Computed values

Formula & Space group & Case & Functional & Remark & Result & experimental value \\
\hline
Mg3BN3 & P63/mmc & Sr substituting for Mg (3-fold site), 1 in 24 & AM05 & doubtful & theoretical largest energy gap near the Fermi level 0.333 eV & - \\
CrNa$_2$F$_4$ & P2$_1$/c & - & vdW-DF-C09 & - & magnetization M 0.6 μB/atom & - \\
InGa6AlSb8 & P1 & neutral Ga vacancy (site 1 of 6), 32-atom cell, from the pure elements & r2SCAN & doubtful & formation energy E$_f$ 2.3 eV & - \\
CrThS$_3$ & Pnma & (100) face, 10.6 Å film & PBEsol & not the ground state & mean nearest-neighbor separation 2.442 Å; slab thickness d between the centres of the outermost atoms 9.654 Å; minimum nearest-neighbour distance 2.331 Å & - \\
MoTaTi$_2$C$_3$ & P$\bar{1}$ & - & HSE06 & - & average volume per atom 12 Å³ per atom & - \\
manganese disilicide & I4/mmm & (001) face, 14.6 Å film & PBEsol & - & magnetization M 0.2 μB/atom & - \\
Al$_3$In$_2$Sb$_5$ & I$\bar{4}$m2 & (100) face, 4.5 Å film & MGGAC & - & E$_{vac}$ − E$_{CBM}$ 3.6 eV & - \\
GaAl3P3As & Amm2 & - & RS-DDH & - & theoretical largest energy gap near the Fermi level 1.919 eV; theoretical occupied-unoccupied gap 1.919 eV & - \\
RaGa2SiSe6 & P1 & neutral Se vacancy (site 3 of 6), 30-atom cell, from the pure elements & r2SCAN & - & formation energy E$_f$ 2.1 eV & - \\
CuRbO & I4/mmm & point defect Cd$_{Cu}$, 1 in 12 & HSE06 & doubtful: it includes the strain energy of another functional's geometry & substitution energy E$_{sub}$ 1.4 eV & - \\
ruthenium dioxide & P4$_2$/mnm & - & PBEsol & - & a-axis length 4.466 Å; unit-cell parameter c 3.092 Å & a = 4.49, c = 3.11 Å (tetragonal) \\
VRb$_2$As$_2$ & Ibam & point defect Cr$_{V}$, 1 in 6 & r2SCAN & - & a-axis length 7.493 Å; cell parameter along the b axis 13.89 Å; unit-cell parameter c 6.296 Å; average distance from the dopant site to its 4 nearest neighbors 2.430 Å; change in cell volume per atom -0.229 % & - \\
Pt$_5$Rh$_3$ & I4/mmm & point defect V$_{Pt}^{0}$ (next to 6 Pt and 6 Rh), 32-atom cell, Rh-rich & PET-OMAD-S (machine-learned potential) & - & formation energy E$_f$ 1.5 eV & - \\
TiCsTe$_2$ & C2/c & - & r2SCAN & - & maximum local spin moment 0.968 μB & - \\
In6GaN2As5 & Cm & Ti substituting for In (site 2 of 6), 1 in 18 & r2SCAN & - & mean density of states in a window of roughly ±0.4 eV centred on E$_F$ 0.129 states/eV per atom; spin polarisation of the electronic states near the Fermi level 20.76 %; cell spin magnetic moment 0.255 μB; maximum local spin moment 0.225 μB & - \\
Nb3MoCN2 & Immm & (100) surface, 10.9 Å film & HSE06 & doubtful: it includes the strain energy of another functional's geometry & E$_{surf}$ 1.8 J/m² & - \\
Ag$_2$Pd$_5$Zr & I4/mmm & (100) face, 8.1 Å film & PBEsol & - & mean density of states in a window of roughly ±0.2 eV centred on E$_F$ 0.329 states/eV per atom & - \\
Al$_2$Ti$_6$O & P$\bar{3}$m1 & (0001) face, 9.3 Å film & PBEsol & - & E$_{surf}$ 2.4 J/m² & - \\
Cd$_3$S$_2$Se & Fdd2 & (010) face, 6.3 Å film & r2SCAN & - & E$_{vac}$ − E$_{CBM}$ 4.0 eV & - \\
scheelite-type strontium molybdate & I4$_1$/a & point defect Ir$_{Sr}$, 1 in 4 & DD-RSH-CAM & - & theoretical largest energy gap near the Fermi level 4.431 eV; theoretical occupied-unoccupied gap 4.431 eV; cell spin magnetic moment 1 μB; maximum local spin moment 0.661 μB & - \\
Ti5NbNi6Ag3 & Cm & far pair & rev-vdW-DF2 & doubtful: it includes the strain energy of another functional's geometry & defect pairing energy (negative when pairing is favourable) -0.017 eV & - \\
HZn$_2$BO$_4$ & P2$_1$ & point defect Cu$_{Zn}$ (site 2 of 2), 1 in 8 & PBEsol+DMFT & - & long-time d-shell moment in the paramagnet (maximum over sites) 0.959 μB; maximum short-time (τ = 0) d-shell moment 0.986 μB & - \\
HMnCl$_3$ & P$\bar{1}$ & ultrathin sheet, 1 layer & LDA & not the ground state & E$_{vac}$ − E$_{CBM}$ 4.7 eV & - \\
BiCu$_2$Sc$_2$ & P4/mbm & (101) face, 5.0 Å film & PBEsol & - & E$_{surf}$ 1.4 J/m² & - \\